{"compound": "Bi4O5Te", "space_group": "P1", "method": "r²SCAN+rVV10", "density [g/cm³]": 9.12, "energy above competing phases [meV/atom]": 38, "cohesive energy [eV/atom]": 3.84}
{"compound": "IrBe2", "space_group": "Cmcm", "method": "r2SCAN", "density [g/cm³]": 11.58, "energy above competing phases [meV/atom]": -63, "cohesive energy [eV/atom]": 5.52, "states at Fermi level [per eV per atom]": 0.18}
{"compound": "Sr3Be2O5", "space_group": "P21/c", "method": "DD-r²SCANH with spin-orbit coupling", "computed band gap [eV]": 7.1}
{"compound": "MnRhPdSn", "space_group": "F-43m", "method": "r2SCAN", "volume [Å³/atom]": 16}
{"compound": "Bi2O3", "space_group": "Pnma", "experiment": "Bi2O3 (P21/c): formation enthalpy -137.8 kcal/mol", "method": "r²SCAN+rVV10", "formation energy [eV/atom]": -1.3}
{"compound": "Na3Mn3BiP2", "space_group": "P4/nmm", "method": "r²SCAN+rVV10", "net magnetic moment [μB/atom]": 0.0}
{"compound": "La4OsBrCl3", "space_group": "P-1", "method": "HSEsol", "computed band gap [eV]": 0.9}
{"compound": "Sr3AsCl3", "space_group": "Pm-3m", "method": "GW (G0W0 from HSE06)", "computed band gap [eV]": 3.7}
{"compound": "MgIn2F4", "space_group": "I4/mmm", "method": "r²SCAN+rVV10", "density [g/cm³]": 4.90, "energy above competing phases [meV/atom]": 122, "cohesive energy [eV/atom]": 4.14}
{"compound": "CsPtPb4", "space_group": "I4/mcm", "method": "r2SCAN", "formation energy [eV/atom]": -0.3}
{"compound": "Na2CaSnS4", "space_group": "I-42m", "method": "r2SCAN", "net magnetic moment [μB/atom]": 0.0}
{"compound": "ZrCoAl", "space_group": "Cmcm", "method": "r2SCAN", "formation energy [eV/atom]": -0.4}